First-principles data

initially bare diamond(100), with symmetric dimers (2×1), then modified (added F: 4.0 per nm²), recoil ejection of F from the surface, outermost F coordinated to 1 C of the surface, kicked straight out along the normal, lateral cell area 1.01 nm², 0 K by r2SCAN meta-GGA (remark: Bader's method divides the host's own bonds unreliably) -> pre-recoil average Bader net charge of the carbon atoms bonded to it 0.59 e